Formula  Symmetry  System  Method  Remark  Result
hcp yttrium (0001) surface  -  -  BEEF-vdW, on RPBE's structures  -  energy of adsorption Ead of hydrogen at the BEEF-vdW level -1.01 eV; CO adsorption energy (BEEF-vdW) -2.77 eV; ΔΔE_ads(H − CO) from DFT with BEEF-vdW 1.76 eV
Sc4IrPt2  R-3m  (0001) surface  BEEF-vdW, on RPBE's structures  -  energy of adsorption Ead of hydrogen at the BEEF-vdW level -0.08 eV; CH3 adsorption energy (BEEF-vdW) 0.35 eV; ΔΔE_ads(H − CH3) from DFT with BEEF-vdW -0.43 eV
orthorhombic copper germanium sulfide (Cu2GeS3)  Imm2  (010) surface plane  BEEF-vdW, on RPBE's structures  -  energy of adsorption Ead of hydrogen at the BEEF-vdW level 0.18 eV
CsAu4Bi12  Im-3  (100) surface  BEEF-vdW, on RPBE's structures  relaxed again to a volume 8% larger than its try's  energy of adsorption Ead of hydrogen at the BEEF-vdW level 0.48 eV; CO adsorption energy (BEEF-vdW) -0.17 eV; ΔΔE_ads(H − CO) from DFT with BEEF-vdW 0.65 eV
orthorhombic Cu2 Se3 Si1 (100) surface  Imm2  -  BEEF-vdW, on RPBE's structures  -  energy of adsorption Ead of hydrogen at the BEEF-vdW level -0.35 eV
tetragonal Hf1 Si1 Ta1 (001) surface  I4/mmm  -  BEEF-vdW, on RPBE's structures  -  energy of adsorption Ead of hydrogen at the BEEF-vdW level -0.35 eV
orthorhombic Ge1 Hf1 Ti2 (010) surface  Cmcm  -  BEEF-vdW, on RPBE's structures  -  energy of adsorption Ead of hydrogen at the BEEF-vdW level -0.25 eV
tetragonal B2 Hf2 Ru5 Ta1 (100) surface  P4/mbm  -  BEEF-vdW, on RPBE's structures  -  energy of adsorption Ead of hydrogen at the BEEF-vdW level -0.88 eV
tetragonal Au4 Cr1 (121) surface  I4/m  -  BEEF-vdW, on RPBE's structures  -  energy of adsorption Ead of hydrogen at the BEEF-vdW level 0.63 eV; energy of adsorption Ead of nitrogen at the BEEF-vdW level 0.61 eV; BEEF-vdW adsorption energy of H relative to that of N 0.02 eV
epsilon-Ti2N  P42/mnm  (110) surface  BEEF-vdW, on RPBE's structures  -  energy of adsorption Ead of hydrogen at the BEEF-vdW level -1.13 eV
Nb7B4C4  Immm  (001) surface  BEEF-vdW, on RPBE's structures  -  energy of adsorption Ead of hydrogen at the BEEF-vdW level 0.41 eV; OH adsorption energy (BEEF-vdW) -0.56 eV; ΔΔE_ads(H − OH) from DFT with BEEF-vdW 0.97 eV
trigonal Bi2 Se1 (0001) surface  P-3m1  slab: large  BEEF-vdW, on RPBE's structures  -  energy of adsorption Ead of hydrogen at the BEEF-vdW level 1.10 eV
monoclinic C3 O2 Zr6 (10-1) surface  C2/m  slab: large  BEEF-vdW, on RPBE's structures  -  energy of adsorption Ead of hydrogen at the BEEF-vdW level -0.60 eV
orthorhombic As2 Ca1 Ni1 (001) surface  Cmcm  -  BEEF-vdW, on RPBE's structures  -  energy of adsorption Ead of hydrogen at the BEEF-vdW level 0.29 eV; energy of adsorption Ead of sulfur at the BEEF-vdW level -1.02 eV; BEEF-vdW adsorption energy of H relative to that of S 1.31 eV
Cu5Sn7  I4mm  (101) surface  BEEF-vdW, on RPBE's structures  -  energy of adsorption Ead of hydrogen at the BEEF-vdW level 0.23 eV
tetragonal Al1 Ni1 V1 (110) surface  P4mm  slab: large  BEEF-vdW, on RPBE's structures  -  energy of adsorption Ead of hydrogen at the BEEF-vdW level -0.61 eV; OH adsorption energy (BEEF-vdW) -1.57 eV; ΔΔE_ads(H − OH) from DFT with BEEF-vdW 0.97 eV
cubic Gd1 Ni2 Sn1 (110) surface  Fm-3m  slab: large  BEEF-vdW, on RPBE's structures  -  energy of adsorption Ead of hydrogen at the BEEF-vdW level -0.55 eV
IrPt  R-3m  (0001) surface, slab: large  BEEF-vdW, on RPBE's structures  -  energy of adsorption Ead of hydrogen at the BEEF-vdW level -0.13 eV; energy of adsorption Ead of oxygen at the BEEF-vdW level 1.77 eV; BEEF-vdW adsorption energy of H relative to that of O -1.90 eV
orthorhombic In3 Pd12 Ta1 (241) surface  Cmmm  slab: large  BEEF-vdW, on RPBE's structures  -  energy of adsorption Ead of hydrogen at the BEEF-vdW level -0.43 eV; energy of adsorption Ead of oxygen at the BEEF-vdW level -1.19 eV; BEEF-vdW adsorption energy of H relative to that of O 0.76 eV
tetragonal Nb1 Si2 Zr2 (001) surface  P4/mbm  slab: large  BEEF-vdW, on RPBE's structures  -  energy of adsorption Ead of hydrogen at the BEEF-vdW level -1.06 eV
Cr3Si-type Nb3Rh (211) surface  -  slab: large  BEEF-vdW, on RPBE's structures  -  energy of adsorption Ead of hydrogen at the BEEF-vdW level -0.90 eV
Ni6ZnGa8  R-3  (0001) surface, slab: large  BEEF-vdW, on RPBE's structures  -  energy of adsorption Ead of hydrogen at the BEEF-vdW level -0.03 eV; CO adsorption energy (BEEF-vdW) -0.83 eV; ΔΔE_ads(H − CO) from DFT with BEEF-vdW 0.80 eV
hexagonal Mg1 Pb1 Zr6 (0001) surface  P-6m2  -  BEEF-vdW, on RPBE's structures  -  energy of adsorption Ead of hydrogen at the BEEF-vdW level -1.18 eV
hexagonal Bi1 Cu1 Sr1 (10-12) surface  P6_3/mmc  -  BEEF-vdW, on RPBE's structures  -  energy of adsorption Ead of hydrogen at the BEEF-vdW level -0.62 eV; CH3 adsorption energy (BEEF-vdW) 0.14 eV; ΔΔE_ads(H − CH3) from DFT with BEEF-vdW -0.76 eV
orthorhombic In3 Ni5 Pb1 Rh1 Sn2 (100) surface  Pmm2  -  BEEF-vdW, on RPBE's structures  -  energy of adsorption Ead of hydrogen at the BEEF-vdW level -0.49 eV; energy of adsorption Ead of sulfur at the BEEF-vdW level -1.34 eV; BEEF-vdW adsorption energy of H relative to that of S 0.86 eV
Ni2Si  Pnma  (210) surface  BEEF-vdW, on RPBE's structures  -  energy of adsorption Ead of hydrogen at the BEEF-vdW level -0.36 eV; energy of adsorption Ead of sulfur at the BEEF-vdW level -1.56 eV; BEEF-vdW adsorption energy of H relative to that of S 1.20 eV
NiSi2  Fm-3m  (111) surface  BEEF-vdW, on RPBE's structures  -  energy of adsorption Ead of hydrogen at the BEEF-vdW level -0.18 eV; energy of adsorption Ead of sulfur at the BEEF-vdW level -0.77 eV; BEEF-vdW adsorption energy of H relative to that of S 0.59 eV
orthorhombic Si6 Tc1 Ti2 (131) surface  C222  -  BEEF-vdW, on RPBE's structures  -  energy of adsorption Ead of hydrogen at the BEEF-vdW level -0.15 eV; energy of adsorption Ead of sulfur at the BEEF-vdW level -2.28 eV; BEEF-vdW adsorption energy of H relative to that of S 2.13 eV
orthorhombic B1 Nb1 Ni1 (010) surface  Cmcm  -  BEEF-vdW, on RPBE's structures  -  energy of adsorption Ead of hydrogen at the BEEF-vdW level -0.56 eV; CO adsorption energy (BEEF-vdW) -1.38 eV; ΔΔE_ads(H − CO) from DFT with BEEF-vdW 0.82 eV
trigonal C1 N2 Ti3 (10-12) surface  P-3m1  slab: large  BEEF-vdW, on RPBE's structures  -  energy of adsorption Ead of hydrogen at the BEEF-vdW level 0.13 eV
Ta5GaB2  I4/mcm  (001) surface  BEEF-vdW, on RPBE's structures  -  energy of adsorption Ead of hydrogen at the BEEF-vdW level -1.07 eV
ZrPd7As2  I4/mmm  (001) surface  BEEF-vdW, on RPBE's structures  -  energy of adsorption Ead of hydrogen at the BEEF-vdW level 0.03 eV; CO adsorption energy (BEEF-vdW) -0.91 eV; ΔΔE_ads(H − CO) from DFT with BEEF-vdW 0.95 eV